First-principles data

1. monoclinic Ba₃O₂(PO₄) [Cm, No. 8]: r2SCAN ratio of bulk modulus to shear modulus 2.96, speed of sound (longitudinal) 3.89 km/s, vt 1.88 km/s, mean acoustic wave velocity 2.11 km/s, characteristic Debye temperature Θ 235 K, glass limit of κ_lat 0.59 W/m·K
2. tetragonal Ba₂Sr₄Sb₃F₂ [I4/mmm, No. 139]: r²SCAN+rVV10 (remark: metallic, and in good metals electrons carry most of the heat) ratio of bulk modulus to shear modulus 1.72, speed of sound (longitudinal) 3.79 km/s, vt 2.17 km/s, mean acoustic wave velocity 2.41 km/s, characteristic Debye temperature Θ 227 K, glass limit of κ_lat 0.45 W/m·K
3. tetragonal GaSn₂Ge [I-42d, No. 122]: r2SCAN (remark: metallic, and in good metals electrons carry most of the heat) ratio of bulk modulus to shear modulus 4.04, speed of sound (longitudinal) 3.44 km/s, vt 1.48 km/s, mean acoustic wave velocity 1.68 km/s, characteristic Debye temperature Θ 163 K, glass limit of κ_lat 0.38 W/m·K
4. tetragonal BaMnCoP₂ [I-4m2, No. 119]: r2SCAN (remark: metallic, and in good metals electrons carry most of the heat) ratio of bulk modulus to shear modulus 1.32, speed of sound (longitudinal) 4.83 km/s, vt 2.97 km/s, mean acoustic wave velocity 3.28 km/s, characteristic Debye temperature Θ 364 K, glass limit of κ_lat 0.83 W/m·K
5. rhombohedral SrNiCuGe [R3m, No. 160]: r2SCAN (remark: metallic, and in good metals electrons carry most of the heat) ratio of bulk modulus to shear modulus 2.23, speed of sound (longitudinal) 4.42 km/s, vt 2.34 km/s, mean acoustic wave velocity 2.62 km/s, characteristic Debye temperature Θ 289 K, glass limit of κ_lat 0.70 W/m·K
6. tetragonal CoPt₂Cu [P4/mmm, No. 123]: r2SCAN (remark: metallic, and in good metals electrons carry most of the heat) ratio of bulk modulus to shear modulus 2.46, speed of sound (longitudinal) 4.65 km/s, vt 2.39 km/s, mean acoustic wave velocity 2.67 km/s, characteristic Debye temperature Θ 335 K, glass limit of κ_lat 0.93 W/m·K
7. orthorhombic Ti₃Nb₂MoB₄ [Amm2, No. 38]: r2SCAN (remark: metallic, and in good metals electrons carry most of the heat) ratio of bulk modulus to shear modulus 1.35, speed of sound (longitudinal) 8.29 km/s, vt 5.06 km/s, mean acoustic wave velocity 5.58 km/s, characteristic Debye temperature Θ 729 K, glass limit of κ_lat 2.0 W/m·K
8. hexagonal MgRh₆Ge₄ [P-6m2, No. 187]: r2SCAN (remark: metallic, and in good metals electrons carry most of the heat) ratio of bulk modulus to shear modulus 2.86, speed of sound (longitudinal) 5.46 km/s, vt 2.67 km/s, mean acoustic wave velocity 3.00 km/s, characteristic Debye temperature Θ 361 K, glass limit of κ_lat 0.99 W/m·K